With PBEsol+D3(BJ), we obtain for MgHg₃Ge₂Se₈ (C2, no. 5) a mean electron mass of 0.06 m_e.
With mBJ, we obtain for Zn₂GeSiN₄ (Pc, no. 7) a hole mass (harmonic mean over directions) of 0.901 m_e.